First-principles data

| formula | system | functional | remark | result |
|---|---|---|---|---|
| (Sc, Sb) co-doped TiO2 in the α-PbO2 structure (1 Sc and 1 Sb on Ti sites per 16 f.u.) | lowest in energy of the arrangements tried, cell shape and volume relaxed, space group P1 | HSE06 on r2SCAN+rVV10 geometries | not checked against measurements; the α-PbO2-type cell's phonons weren't tested | calculated bandgap energy 4.08 eV |
| polar Pca2₁ phase of HfO2 with 12.5 cat.% Y and compensating vacancies on 3.12% of O sites | (001) film, in-plane biaxial strain 0%, a single quasi-random Hf28Y4O62 configuration, best (lowest) unconstrained path found for reversing P in 32 f.u. | HSE06 on r2SCAN+rVV10 geometries | - | calculated bandgap energy (at the transition state) 5.62 eV |
| HfO2 (orthorhombic, Pca21, polar) with 1.56% of the anions replaced by Se | mechanically free Hf32O63Se cell, single-domain switching by way of Pbcm, oxygen traversing the cation layers | HSE06 on r2SCAN+rVV10 geometries | - | calculated bandgap energy (at the transition state) 4.55 eV |
| polar orthorhombic (Pca21) Hf0.5Zr0.5O2 with Ge on 6.25% of the cation sites and Ce on 6.25% of the cation sites | fully relaxed, single Hf14Zr14Ge2Ce2O64 SQS | LDA | not checked against measurements | calculated bandgap energy (counting any defect levels) 2.13 eV |
| a bilayer of SnSSe (S-Sn-Se from the bottom) on GaSe in AbbA BcA stacking | sites lettered from the bottom, anions in capitals, strained to a common lattice | r2SCAN+rVV10 | not checked against measurements | calculated bandgap energy 0.70 eV |
| t-phase HfO2 (space group P42/nmc) with 6.25 cation% Sr and 12.5 cation% Ta | fully relaxed, single Hf26Ta4Sr2O64 SQS | HSE06 on r2SCAN+rVV10 geometries | not checked against measurements; the tetragonal cell is distorted, and is tetragonal only on average | calculated bandgap energy (counting any defect levels) 5.06 eV |
| lanthanum and phosphorus co-doped Hf0.5Zr0.5O2, monoclinic P21/c polymorph, 9.38% and 9.38% of cation sites respectively | fully relaxed, single Hf13Zr13La3P3O64 SQS | HSE06 on r2SCAN+rVV10 geometries | not checked against measurements | calculated bandgap energy (counting any defect levels) 5.23 eV |
| a bilayer of HfSSe (S-Hf-Se from the bottom) on ZrS2 in AbC AbC stacking | sites lettered from the bottom, anions in capitals, strained to a common lattice | HSE06 on r2SCAN+rVV10 geometries | not checked against measurements | calculated bandgap energy 1.25 eV |